- baddeleyite-type hafnium dioxide, In_Hf-Li_i, charge +1, spin 1/2, about C1 symmetry, nucleus: O with 3 Hf at 2.13 to 2.16 Å and 1 O at 2.33 Å, with the most spin: HSE06 ¹⁷O HFC principal value Aii (lowest in magnitude) 23.6 MHz, intermediate-magnitude principal value of the ¹⁷O hyperfine tensor 24.6 MHz, ¹⁷O principal hyperfine coupling constant (largest in magnitude) -209 MHz, core-polarization contribution to the ¹⁷O isotropic hyperfine coupling constant 66.4 MHz
- MgO (space group Fm-3m), Sc on Mg's site, charge 0, spin 1/2, about D4h symmetry, nucleus: O with 5 Mg at 2.02 to 2.11 Å and 1 Sc at 2.21 Å, 2.21 Å from the atom with the most spin, mean of 4 alike: HSE06 ¹⁷O HFC principal value Aii (lowest in magnitude) 5.58 MHz, intermediate-magnitude principal value of the ¹⁷O hyperfine tensor 5.99 MHz, ¹⁷O principal hyperfine coupling constant (largest in magnitude) -7.31 MHz, core-polarization contribution to the ¹⁷O isotropic hyperfine coupling constant 2.15 MHz